r2SCAN meta-GGA gives ZrCoRuSi2 (space group I-4m2) a shear modulus of 104 GPa, a Young's modulus E of 267 GPa, a negative ratio of transverse to axial strain of 0.28, a crystallographic density D_x of 7.07 g/cm3, a bulk modulus of 199 GPa and a universal anisotropy index A^U of 0.09. r2SCAN meta-GGA predicts that cubic ScMgNiGa (space group F-43m) has a shear modulus of 43.1 GPa, a Young's modulus E of 112 GPa, a negative ratio of transverse to axial strain of 0.30, a crystallographic density D_x of 5.06 g/cm3, a bulk modulus of 91.2 GPa and a universal anisotropy index A^U of 1.9. r2SCAN meta-GGA gives LuPdGe (space group Imm2) a shear modulus of 50.2 GPa, a Young's modulus E of 132 GPa, a negative ratio of transverse to axial strain of 0.32, a crystallographic density D_x of 10.6 g/cm3, a bulk modulus of 118 GPa and a universal anisotropy index A^U of 0.28. r2SCAN meta-GGA gives tetragonal GdB2C2 (space group P4/mbm) a shear modulus of 131 GPa, a Young's modulus E of 316 GPa, a negative ratio of transverse to axial strain of 0.21, a crystallographic density D_x of 6.44 g/cm3, a bulk modulus of 158 GPa and a universal anisotropy index A^U of 0.94. r2SCAN+U predicts that triclinic SrCoRhO6 (space group P1) has a shear modulus of 45.1 GPa, a Young's modulus E of 119 GPa, a negative ratio of transverse to axial strain of 0.32, a crystallographic density D_x of 4.90 g/cm3, a bulk modulus of 103 GPa and a universal anisotropy index A^U of 0.99. r2SCAN meta-GGA predicts that cubic TaNb6Sn (space group Pm-3) has a shear modulus of 78.9 GPa, a Young's modulus E of 206 GPa, a negative ratio of transverse to axial strain of 0.31, a crystallographic density D_x of 9.62 g/cm3, a bulk modulus of 178 GPa and a universal anisotropy index A^U of 0.01. r2SCAN meta-GGA predicts that tetragonal Y2MgAu2 (space group P4/mbm) has a shear modulus of 20.6 GPa, a Young's modulus E of 56.9 GPa, a negative ratio of transverse to axial strain of 0.38, a crystallographic density D_x of 8.37 g/cm3, a bulk modulus of 80.6 GPa and a universal anisotropy index A^U of 0.40. r2SCAN meta-GGA predicts that monoclinic Ba2Mg3Au2 (space group C2/m) has a shear modulus of 15.2 GPa, a Young's modulus E of 39.6 GPa, a negative ratio of transverse to axial strain of 0.30, a crystallographic density D_x of 6.11 g/cm3, a bulk modulus of 33.2 GPa and a universal anisotropy index A^U of 0.60. r2SCAN+U predicts that monoclinic BaSr2VF8 (space group P2/m) has a shear modulus of 29.7 GPa, a Young's modulus E of 78.1 GPa, a negative ratio of transverse to axial strain of 0.31, a crystallographic density D_x of 4.48 g/cm3, a bulk modulus of 69.5 GPa and a universal anisotropy index A^U of 0.12. r2SCAN meta-GGA gives tetragonal Ba2InGa4Ge3 (space group P-4m2) a shear modulus of 22.2 GPa, a Young's modulus E of 58.2 GPa, a negative ratio of transverse to axial strain of 0.31, a crystallographic density D_x of 6.16 g/cm3, a bulk modulus of 51.9 GPa and a universal anisotropy index A^U of 2.0. r2SCAN meta-GGA gives orthorhombic Fe8Sn2B3 (space group Pmmn) a shear modulus of 78.9 GPa, a Young's modulus E of 202 GPa, a negative ratio of transverse to axial strain of 0.28, a crystallographic density D_x of 7.89 g/cm3, a bulk modulus of 150 GPa and a universal anisotropy index A^U of 0.21. r2SCAN meta-GGA gives trigonal Nb3MoGa2C2 (space group P3m1) a shear modulus of 110 GPa, a Young's modulus E of 277 GPa, a negative ratio of transverse to axial strain of 0.26, a crystallographic density D_x of 7.91 g/cm3, a bulk modulus of 192 GPa and a universal anisotropy index A^U of 0.51.